Calculated properties

Formula & Space group & Case & Method & Remark & Result \\
\hline
wurtzite gallium(III) nitride & P63mc & W on the Ga site (WGa), charge +1, spin 1, about C3v symmetry, nucleus: N with 4 Ga at 1.93 to 1.96 Å, 4.48 Å from the atom with the most spin, mean of 6 alike & r2SCAN on HSE06 geometries & - & quadrupole coupling eQVzz/h of ¹⁴N 0.08 MHz; net spin on the atom (in its Voronoi cell) 0.003 electrons \\
beta-silicon nitride & - & Tc on the Si site (TcSi), charge 0, spin 1/2, about Cs symmetry, nucleus: N with 2 Si at 1.71 Å and 1 Tc at 2.02 Å, 2.02 Å from the atom with the most spin & r2SCAN on HSE06 geometries & - & quadrupole coupling eQVzz/h of ¹⁴N -2.35 MHz; net spin on the atom (in its Voronoi cell) 0.027 electrons \\
IGZO (InGaZnO4) & P2/m & pair made of W on the In site and N on the O site (WIn–NO), Ga and Zn ordered in rows, charge +1, spin 1/2, on the In site with 6 O at a mean 2.19 Å and the O site with 1 Ga and 3 In at a mean 2.15 Å, about Cs symmetry, nucleus: N with 1 W at 1.80 Å, 1 Ga at 2.04 Å and 2 In at 2.37 Å, part of the defect, 1.8 Å from the atom with the most spin & r2SCAN on HSE06 geometries & sensitive to the k-mesh & quadrupole coupling eQVzz/h of ¹⁴N -1.92 MHz; net spin on the atom (in its Voronoi cell) -0.032 electrons \\
wurtzite AlN & P63mc & Ca on Al's site next to Mg on Al's site, charge -1, spin 1/2, about Cs symmetry, nucleus: N with 2 Al at 1.86 Å, 1 Mg at 2.08 Å and 1 Ca at 2.19 Å, with the most spin & r2SCAN on HSE06 geometries & - & quadrupole coupling eQVzz/h of ¹⁴N 5.17 MHz; net spin on the atom (in its Voronoi cell) 0.725 electrons \\
disilicon dinitride oxide (Si2N2O) & Cmc21 & Co on the Si site (CoSi), charge 0, spin 5/2, about C1 symmetry, nucleus: N with 2 Si at 1.71 to 1.72 Å and 1 Co at 1.84 Å, 1.84 Å from the atom with the most spin & HSE & the sign means little, as η is near 1 & quadrupole coupling eQVzz/h of ¹⁴N 0.27 MHz; field-gradient asymmetry η 0.96 \\
corundum (aluminium oxide) & - & pair made of Zr on the Al site and N on the O site (ZrAl–NO), charge +1, spin 1/2, about C1 symmetry, nucleus: N with 3 Al at 1.91 to 2.05 Å and 1 Zr at 2.18 Å, part of the defect and with the most spin & r2SCAN on HSE06 geometries & - & quadrupole coupling eQVzz/h of ¹⁴N 5.80 MHz; net spin on the atom (in its Voronoi cell) 0.797 electrons \\
h-BN & P63/mmc & C on B's site next to a vacancy of B, at the measured lattice, charge 0, spin 1, about Cs symmetry, nucleus: N with 3 B at 1.44 to 1.46 Å, 2.39 Å from the atom with the most spin & DD-PBE0 on HSE06 geometries & not fully relaxed; the sign means little, as η is near 1 & quadrupole coupling eQVzz/h of ¹⁴N 0.35 MHz \\
rutile stannic oxide & P42/mnm & pair made of N on the O site and N on the O site (NO–NO), charge +1, spin 1/2, about C1 symmetry, nucleus: N with 1 N at 1.42 Å and 2 Sn at 2.09 to 2.13 Å, part of the defect and with the most spin & r2SCAN on HSE06 geometries & this charge is never the stable one & quadrupole coupling eQVzz/h of ¹⁴N -4.31 MHz; net spin on the atom (in its Voronoi cell) 0.658 electrons \\
magnesia (MgO) & Fm-3m & pair made of N on the O site and F on the O site (NO–FO), charge +1, spin 1/2, about C2 symmetry, nucleus: N with 6 Mg at 2.10 to 2.17 Å, part of the defect and with the most spin & r2SCAN on HSE06 geometries & - & quadrupole coupling eQVzz/h of ¹⁴N 6.68 MHz; net spin on the atom (in its Voronoi cell) 0.763 electrons \\
cubic yttrium(III) oxide & - & pair made of an Y vacancy and N on the O site (VY–NO), charge -1, spin 1/2, on the Y site with 6 O at a mean 2.28 Å, about C1 symmetry, nucleus: N with 1 O at 1.38 Å and 2 Y at 2.41 to 2.55 Å, part of the defect and with the most spin & r2SCAN on HSE06 geometries & this charge is never the stable one & quadrupole coupling eQVzz/h of ¹⁴N -6.96 MHz; net spin on the atom (in its Voronoi cell) 0.722 electrons \\